Q: What does DFT (r2SCAN) give for intermetallic Mg₂Pd₅Ag [I4/mmm, tetragonal]?
A: The reflectance dip wavelength is 710 nm and the dip reflectivity R_dip is 54 %.

Task: estimate the DFT (r2SCAN) result for intermetallic NbMnRh₂ [P4/mmm, tetragonal].
Answer: shear modulus 77.3 GPa, E-modulus 207 GPa, Poisson's coefficient ν 0.34, mass per unit volume 9.93 g/cm3, modulus of hydrostatic compression 208 GPa and universal anisotropy index A^U 0.38